{"compound": "gaseous IrH(PF3)4⁺", "system": "doublet, cation of: hydridotetrakis(trifluorophosphine)iridium", "method": "ωB97X-D3(BJ)", "lowest Hirshfeld spin population on one trifluorophosphine ligand": 0.05, "highest Hirshfeld spin population on one trifluorophosphine ligand": 0.14}
{"compound": "gaseous RuH(PF3)3", "system": "name: hydridotris(trifluorophosphine)ruthenium", "method": "ωB97X-D3(BJ)", "lowest Hirshfeld spin population on one trifluorophosphine ligand": 0.04, "highest Hirshfeld spin population on one trifluorophosphine ligand": 0.13}